Simulation summary

GeOsS in P212121 | r2SCAN+rVV10 | energy of formation: -0.3 eV per atom
Bi3AsSe3 in P21/m | HSE06 (remark: without spin-orbit coupling) | calculated band gap: 0.7 eV
SrSnTe2 in Fd-3m, no. 227, (100)-oriented surface | r²SCAN | ionization potential: 4.5 eV
LaCuAl3 in C2/m, no. 12, (001)-oriented surface | r²SCAN | work function: 2.6 eV